θ-Al<sub>2</sub>Cu, aluminum vacancy defect (Vac<sub>Al</sub>)
functional: RPBE
remark: not checked against measurements
relaxation volume: -4.1 Å^3
slope of the defect formation energy versus biaxial strain in the (001) plane (tensile positive): 8 meV/%
slope of defect formation energy vs. axial tensile strain, uniaxial stress in the [100] direction: 2 meV/%

cubic O<sub>3</sub>Sc<sub>2</sub> (space group Ia-3, No. 206), oxygen vacancy defect adjacent to an oxygen vacancy defect (Vac<sub>O</sub>–Vac<sub>O</sub>), most stable geometry for each charge state
functional: HSE06
remark: not checked against measurements
defect relaxation volume for q = 0: 0.0 Å^3
minimum dE_f/dε over defect orientations for biaxial tensile strain in the (001) plane, charge state 0: -8 meV/%
upper bound over defect orientations of the formation energy change per unit tensile biaxial strain in the (001) plane, defect charge 0: 14 meV/%
strain derivative of the defect formation energy for uniaxial stress along [110] (tensile strain positive), charge state 0, minimum over defect orientations: -18 meV/%
highest slope of formation energy vs. tensile strain among defect orientations, uniaxial stress along [110], charge 0: 12 meV/%

4H-CSi, cobalt interstitial defect (Co<sub>i</sub>), most stable configuration on the diffusion path
functional: r2SCAN
remark: not checked against measurements
defect relaxation volume for q = 0: 8.8 Å^3

wurtzite BeO (space group P63mc), F on O's site next to interstitial H, in its lowest form at each charge
functional: HSE06
remark: the pair may not be bound; not checked against measurements
relaxation volume ΔV<sub>rel</sub> of the +2 charge state, Fermi energy at the valence band edge: 7.6 Å^3
Ω<sub>rel</sub> for q = +2 with E<sub>F</sub> at the conduction-band minimum: 23.6 Å^3
dΔE_f/dε for (001) in-plane biaxial strain (positive in tension), q = +2, ε<sub>F</sub> = 0 at the VBM: -42 meV/%
dE_f/dε for uniaxial stress ∥ [100] (ε > 0 in tension, q = +2, E<sub>F</sub> = E<sub>VBM</sub>, min. over orientations): -28 meV/%
formation energy change per unit tensile strain under [100] uniaxial stress, highest value over orientations, q = +2, E<sub>F</sub> at the valence band maximum: -9 meV/%

Ag (space group Fm-3m), Al on Ag's site
functional: r2SCAN
relaxation volume in a 216-site supercell: -2.5 Å^3
separation between the defect atom and its nearest Ag neighbour: 2.87 Å
net atomic charge of the Al defect atom from Bader analysis: 0.98 e

hcp Ru, molybdenum at a substitutional site adjacent to a lattice vacancy (Mo<sub>Ru</sub>–Vac<sub>Ru</sub>), most stable configuration on the diffusion path
functional: r2SCAN
remark: a rival form or path lies close; the same calculation in PBEsol missed its lab check
relaxation volume: -2.3 Å^3

GaInO<sub>4</sub>Zn (space group P2/m, No. 10), nitrogen dopant on an oxygen site adjacent to a tin dopant on a gallium site (N<sub>O</sub>–Sn<sub>Ga</sub>), cation-ordered cell, minimum-energy defect configuration for every charge state
functional: DD-r2SCAN
remark: not checked against measurements
defect relaxation volume for q = 0: 9.2 Å^3
strain derivative of the formation energy in charge state 0 under tensile biaxial strain in the (001) plane: -41 meV/%
strain coefficient of the formation energy for uniaxial stress along [100], tension positive, charge state q = 0: -5 meV/%

cubic diamond (C), selenium at a substitutional site (Se<sub>C</sub>), most stable geometry for each charge state
functional: r2SCAN
defect relaxation volume for q = 0: 13.3 Å^3
strain derivative of the formation energy in charge state 0 under tensile biaxial strain in the (001) plane: -670 meV/%
strain derivative of the defect formation energy for uniaxial stress along [110] (tensile strain positive), charge state 0, minimum over defect orientations: -448 meV/%
highest slope of formation energy vs. tensile strain among defect orientations, uniaxial stress along [110], charge 0: -213 meV/%

alpha-quartz O<sub>2</sub>Si (space group P3<sub>2</sub>21, No. 154), boron interstitial defect (B<sub>i</sub>), most stable geometry for each charge state
functional: r2SCAN
remark: a doubtful state; not checked against measurements
relaxation volume ΔV<sub>rel</sub> of the +3 charge state, Fermi energy at the valence band edge: -7.0 Å^3
Ω<sub>rel</sub> for q = +3 with E<sub>F</sub> at the conduction-band minimum: 37.7 Å^3
dΔE_f/dε for (001) in-plane biaxial strain (positive in tension), q = +3, ε<sub>F</sub> = 0 at the VBM: 39 meV/%
dE_f/dε for uniaxial stress ∥ [100] (ε > 0 in tension, q = +3, E<sub>F</sub> = E<sub>VBM</sub>, min. over orientations): 10 meV/%
formation energy change per unit tensile strain under [100] uniaxial stress, highest value over orientations, q = +3, E<sub>F</sub> at the valence band maximum: 24 meV/%

wurtzite AlN, silicon dopant on an aluminum site adjacent to a nitrogen vacancy defect (Si<sub>Al</sub>–Vac<sub>N</sub>), most stable geometry for each charge state
functional: DD-r2SCAN
remark: not checked against measurements
defect relaxation volume for q = 0: -2.1 Å^3
strain derivative of the formation energy in charge state 0 under tensile biaxial strain in the (001) plane: 272 meV/%
strain coefficient of the formation energy for uniaxial stress along [100], tension positive, charge state q = 0: 97 meV/%

β-Ga<sub>2</sub>O<sub>3</sub>, platinum interstitial defect (Pt<sub>i</sub>), most stable configuration on the diffusion path
functional: r2SCAN
remark: not checked against measurements
defect relaxation volume for q = 0: 19.1 Å^3

Rh (space group Fm-3m), Pd on Rh's site next to a vacancy of Rh, in the lowest form on its migration path
functional: RPBE
remark: a rival form or path lies close; the same calculation in PBEsol missed its lab check
relaxation volume: -3.5 Å^3

cubic In<sub>2</sub>O<sub>3</sub>, hafnium dopant on an indium site (Hf<sub>In</sub>), most stable geometry for each charge state
functional: HSE06
remark: not checked against measurements
relaxation volume ΔV<sub>rel</sub> of the +1 charge state, Fermi energy at the valence band edge: -1.1 Å^3
Ω<sub>rel</sub> for q = +1 with E<sub>F</sub> at the conduction-band minimum: 4.8 Å^3
minimum dE_f/dε over defect orientations for biaxial tensile strain in the (001) plane, q = +1, E<sub>F</sub> at the VBM: 7 meV/%
(dE_f/dε_∥)_max over orientations, (001) biaxial strain, tension positive, q = +1, E<sub>F</sub> = E<sub>VBM</sub>: 17 meV/%
dE_f/dε for uniaxial stress ∥ [110] (ε > 0 in tension, q = +1, E<sub>F</sub> = E<sub>VBM</sub>, min. over orientations): 0 meV/%
formation energy change per unit tensile strain under [110] uniaxial stress, highest value over orientations, q = +1, E<sub>F</sub> at the valence band maximum: 8 meV/%

Al<sub>3</sub>Nb (space group I4/mmm, No. 139), nickel dopant on an aluminum site (Ni<sub>Al</sub>), Al(4d) site in the D0_22 phase
functional: r2SCAN
relaxation volume in a 256-site supercell: -3.3 Å^3
separation between the defect atom and its nearest Al neighbour: 2.59 Å
net atomic charge of the Ni defect atom from Bader analysis: -1.38 e

cubic InP (space group F-43m, No. 216), germanium interstitial defect (Ge<sub>i</sub>), most stable configuration on the diffusion path
functional: r2SCAN
remark: this method missed its lab check
relaxation volume ΔV<sub>rel</sub> of the +2 charge state, Fermi energy at the valence band edge: 24.8 Å^3
Ω<sub>rel</sub> for q = +2 with E<sub>F</sub> at the conduction-band minimum: 52.2 Å^3

rutile GeO<sub>2</sub> (space group P4<sub>2</sub>/mnm, No. 136), arsenic dopant on a germanium site adjacent to an oxygen vacancy defect (As<sub>Ge</sub>–Vac<sub>O</sub>), most stable geometry for each charge state
functional: DD-r2SCAN
remark: not checked against measurements
relaxation volume ΔV<sub>rel</sub> of the +1 charge state, Fermi energy at the valence band edge: 3.2 Å^3
Ω<sub>rel</sub> for q = +1 with E<sub>F</sub> at the conduction-band minimum: 11.6 Å^3
dΔE_f/dε for (001) in-plane biaxial strain (positive in tension), q = +1, ε<sub>F</sub> = 0 at the VBM: -113 meV/%
strain derivative of the defect formation energy under uniaxial tension along [100], charge state +1, Fermi level at the VBM: -30 meV/%